Calculated properties

Calculations on an extra Cl atom in amorphous W2C (in one cell, at the highest saddle of the easiest endless path, with nearby atoms W 2.38, W 2.39, W 2.41, W 2.43, C 2.55, C 2.55, C 2.60, W 2.82 Å away, without zero-point energy) with DFT-r2SCAN (remark: not checked against measurements; a most stable site has a host atom moved to another place, and a lower one may have been missed; for H in metallic glasses such barriers are mostly above the measured ones; a learned potential made the glass) yield an activation energy of diffusion of 3.33 eV.
With DFT-r2SCAN, we obtain for an extra C atom in amorphous W2N (in one cell, at the highest saddle of the easiest endless path, with nearby atoms W 1.97, W 2.05, W 2.13, W 2.13, W 2.13 Å away, without zero-point energy) (remark: not checked against measurements; the glass itself settled at a site, which makes this unsure; a most stable site has a host atom moved to another place, and a lower one may have been missed; for H in metallic glasses such barriers are mostly above the measured ones; a learned potential made the glass) an activation energy of diffusion of 3.10 eV.
Calculations on an added oxygen atom in amorphous Ta<sub>39</sub>Al<sub>14</sub>N<sub>47</sub> (one simulation cell, top saddle of the lowest-energy percolating diffusion path, with Al at 1.90 Å, Al at 1.94 Å and Ta at 1.99 Å, ZPE neglected) with RPBE on rescaled r²SCAN geometries (remark: not checked against measurements; the glass itself settled at a site, which makes this unsure; a most stable site has a host atom moved to another place, and a lower one may have been missed; an unconverged hop may be higher; for H in metallic glasses such barriers are mostly above the measured ones; a learned potential made the glass) yield an activation energy of diffusion of 2.23 eV.
With RPBE on rescaled r²SCAN geometries, we obtain for an added carbon atom in amorphous Ta<sub>50</sub>C<sub>25</sub>N<sub>25</sub> (in one cell, at the highest saddle of the easiest endless path, with nearby atoms N 1.92, Ta 2.10, Ta 2.16, Ta 2.18, Ta 2.33 Å away, without zero-point energy) (remark: not checked against measurements; a most stable site has a host atom moved to another place, and a lower one may have been missed; exchange with the host's own atoms wasn't searched, and may be easier; for H in metallic glasses such barriers are mostly above the measured ones; a learned potential made the glass) an activation energy of diffusion of 3.03 eV.
With DFT-r2SCAN, we obtain for an extra S atom in amorphous TiN (in one cell, at the highest saddle of the easiest endless path, with nearby atoms N 1.66, Ti 2.29, Ti 2.35, Ti 2.47, Ti 2.82 Å away, without zero-point energy) (remark: not checked against measurements; a site's energy may be too low, if the glass itself settled; a most stable site has a host atom moved to another place, and a lower one may have been missed; one hop may have a higher saddle; for H in metallic glasses such barriers are mostly above the measured ones; a learned potential made the glass) an activation energy of diffusion of 5.54 eV.
With DFT-r2SCAN, we obtain for an extra O atom in amorphous Ta36Si14N50 (in one cell, at the highest saddle of the easiest endless path, with nearby atoms Si 1.67, Ta 2.02, Ta 2.08 Å away, without zero-point energy) (remark: not checked against measurements; a most stable site has a host atom moved to another place, and a lower one may have been missed; one hop may have a higher saddle; the chain of hops may not join up in DFT; for H in metallic glasses such barriers are mostly above the measured ones; a learned potential made the glass) an activation energy of diffusion of 2.27 eV.
Calculations on an extra Cl atom in amorphous Ru80P20 (in one cell, at the highest saddle of the easiest endless path, with nearby atoms Ru 2.20, Ru 2.24, Ru 2.24, Ru 2.27, Ru 2.29, Ru 2.74 Å away, without zero-point energy) with PBEsol on rescaled r²SCAN geometries (remark: not checked against measurements; a most stable site has a host atom moved to another place, and a lower one may have been missed; for H in metallic glasses such barriers are mostly above the measured ones; a learned potential made the glass) yield an activation energy of diffusion of 2.60 eV.
With PBEsol on rescaled r²SCAN geometries, we obtain for an added carbon atom in amorphous Ti<sub>47</sub>N<sub>33</sub>O<sub>20</sub> (one supercell, rate-limiting saddle of the lowest-barrier percolating path, N at 1.38 Å and Ti at 1.97, 1.98 and 2.02 Å nearby, without ZPE) (remark: not checked against measurements; a most stable site has a host atom moved to another place, and a lower one may have been missed; an unconverged hop may be higher; for H in metallic glasses such barriers are mostly above the measured ones; a learned potential made the glass) an activation energy of diffusion of 4.24 eV.